| compound | case | method | remark | thermochemical threshold at 0 K [eV] |
|---|---|---|---|---|
| gas-phase dissociative electron attachment e⁻ + ZrCl2(OEt) → ZrCl2 + OEt⁻ | - | ωB97M-V//ωB97X-D3(BJ) | not checked against measurements | 3.68 |
| dissociative attachment process e + RuFCl3 → F + RuCl3⁻ in the gas phase | - | CCSD(T)//ωB97X-D3(BJ) | not checked against measurements; a large triples correction; a ground state's spin is unsure | -0.64 |
| dissociative ionization channel e⁻ + Rh(OAc) → OAc⁺ + Rh + 2e⁻ (gas phase, rearranged cation) | - | PBE0-D3(BJ)//ωB97X-D3(BJ) | not checked against measurements; a ground state's spin is unsure; an atom's spin-orbit lowering may be too small | 11.26 |
| the gas-phase dissociative ionization e⁻ + SnH3(vinyl) → SnH3⁺ + C2H3 + 2 e⁻ | - | ωB97M-V//ωB97X-D3(BJ) | not checked against measurements | 10.78 |
| gas-phase dissociative ionization e⁻ + Nb(NtBu)(NEt2)2 → Nb(NEt2)2 + NtBu⁺ (rearranged) + 2 e⁻ | - | r2SCAN-D4//ωB97X-D3(BJ) | not checked against measurements | 11.09 |
| gas-phase dissociative ionization e⁻ + SnMe(vinyl) → SnMe⁺ + C2H3 + 2 e⁻ | - | ωB97M-V//ωB97X-D3(BJ) | not checked against measurements | 9.50 |
| the gas-phase ion-pair formation e⁻ + InH(NMe2)2 → In(NMe2)2⁺ + H⁻ + e⁻ | - | r2SCAN-D4//ωB97X-D3(BJ) | not checked against measurements; a ground state's spin is unsure | 8.58 |
| gas-phase dissociative electron attachment e⁻ + c-C5HF7 → C5F7 (SMILES FC1=[C]C(F)(F)C(F)(F)C1(F)F) + H⁻ | parent molecule: 1,3,3,4,4,5,5-heptafluorocyclopentene | B2GP-PLYP-D3(BJ)//ωB97X-D3(BJ) | not checked against measurements | 4.56 |
| gas-phase ion-pair formation e⁻ + YH(NHMe)2 → YH(NHMe)⁻ + NHMe⁺ (rearranged) + e⁻ | - | r2SCAN-D4//ωB97X-D3(BJ) | not checked against measurements | 9.29 |
| gas-phase dissociative ionization e⁻ + Li(dmae) → Li + dmae⁺ (rearranged) + 2 e⁻ | dmae: 2-dimethylaminoethoxo | B2GP-PLYP-D3(BJ)//ωB97X-D3(BJ) | not checked against measurements | 9.05 |
| the gas-phase dissociative electron attachment e⁻ + GeCl4(NHMe2) → GeCl3(NHMe2)⁻ (as loosely held pieces) + Cl | - | r2SCAN-D4//ωB97X-D3(BJ) | not checked against measurements | -0.01 |
| the gas-phase ion-pair formation e⁻ + Si(OH)(OEt)2 → Si(OH)(OEt)⁺ + OEt⁻ + e⁻ | - | r2SCAN-D4//ωB97X-D3(BJ) | not checked against measurements | 9.73 |
| the gas-phase dissociative ionization e⁻ + TaCl4Br → TaCl3Br⁺ + Cl + 2 e⁻ | - | PBE0-D3(BJ)//ωB97X-D3(BJ) | not checked against measurements | 10.68 |
| dissociative ionization of gaseous AsF$_2$ into AsF + F⁺ + 2 e⁻ by electron impact | - | ωB97M-V//ωB97X-D3(BJ) | not checked against measurements | 22.01 |
| the gas-phase dissociative ionization e⁻ + GaOI → GaO⁺ + I + 2 e⁻ | - | PBE0-D3(BJ)//ωB97X-D3(BJ) | not checked against measurements | 12.31 |
| gas-phase dissociative electron attachment e⁻ + Te(tBu)F → TeF + tBu⁻ | - | r2SCAN-D4//ωB97X-D3(BJ) | not checked against measurements | 2.12 |